Formula  Space group  measured  Functional  Shear modulus μ [GPa]  Young's modulus of elasticity [GPa]
AlScMg2O5  Cmcm  -  r²SCAN  118  293
ReAlO4  P2_1/c  -  r²SCAN  151  382
Mo4W5Ta3  C2/m  -  r²SCAN  129  334
GeOsS  P21/c  -  r2SCAN+rVV10  126  304
BeB2O4  P1  -  r²SCAN  173  420
Ga4Pt3Cs  P4/mmm  -  r2SCAN+rVV10  15  39
Fe3Na3Te2O12 garnet  -  -  r2SCAN+U  51  130
Sn3Ga16Zn5SbAs23  P1  -  r²SCAN  33  85
GaNa2F5  Cmcm  -  r²SCAN  10  29
Ir  C2/m  Ir (fcc, Fm-3m): shear modulus = 210 GPa (293 K), Young's modulus = 515 GPa  r²SCAN  153  388
Cu2SrO3  Cmmm  -  r2SCAN+U  52  134
SnZn11Te8Se4  P1  -  r2SCAN+rVV10  23  59
ordered KHf0.75Ti2.25N4  P1  -  r²SCAN  108  267
Al2Tb3  P4_2/mnm  -  r²SCAN  38  95
Zr19N20  I4/m  -  r²SCAN  158  392
Ga3Lu  P6_3/mmc  -  r²SCAN  43  109
PaOF3  R-3c  -  r2SCAN+rVV10  81  186
CuN2O6  Pmc2_1  -  r2SCAN+U+rVV10  8  22
Mn3Li2RbSbAs2  P4/nmm  -  r²SCAN  23  55
Ti15NiMg16O48  R3  -  r²SCAN  92  236
ordered HfGe0.5Si0.5O4  P-1  -  r²SCAN  111  290
Bi6O8S  R-3  -  r²SCAN  22  47
IrSr3O6  R-3  -  r2SCAN+rVV10  33  90
InSr4  Pbcm  -  r²SCAN  6  17
LiSbTe2  P-3m1  -  r2SCAN+rVV10  21  53
thorutite (Ti2ThO6)  -  -  r²SCAN  69  182
Li8Cd4InSn2SbTe16  Pm  -  r2SCAN+rVV10  10  26
Bi2CaO4  C2/m  -  r2SCAN+U  16  40
Mo5N6  P6_3/mcm  -  r²SCAN  180  452
Al2MnNiO6  R3  -  r2SCAN+U  138  346
ordered Sn0.1Si0.9  P-1  -  r2SCAN+rVV10  62  151
Al4GaPd4  R-3m  -  r²SCAN  62  162